DFT results

Within PBEsol0, rutile hafnia is found to have a calculated E<sub>gap</sub> of 6.28 eV. In the lab, HfO2 (phase not stated) shows a band gap of 5.68 eV (approximate value).